{"compound": "Hf2CBi2", "space_group": "R-3m", "system": "(0001) surface", "method": "r2SCAN+rVV10", "surface energy [J/m2]": 0.20}
{"compound": "AlBe₄Ir(110)", "space_group": "F-43m", "method": "r²SCAN", "surface energy [J/m2]": 2.72}
{"compound": "Ga₂NH₂F₅(001)", "space_group": "C2", "method": "r²SCAN", "surface energy [J/m2]": 0.64}
{"compound": "Ca5Ag2Sn4", "space_group": "Pbam", "system": "(111) surface", "method": "r²SCAN", "remark": "perhaps lowered by a distortion", "surface energy [J/m2]": 0.70}